Computed values

Ge5 N8 Si1 (space group Pm)
functional: HSE06
calculated smallest direct gap: 3.924 eV

Cd1 Mo1 O6 Si1 (space group P312), +3.6% uniaxial strain along [1-100], other dimensions held
functional: HSE06@PBE
calculated smallest direct gap: 3.842 eV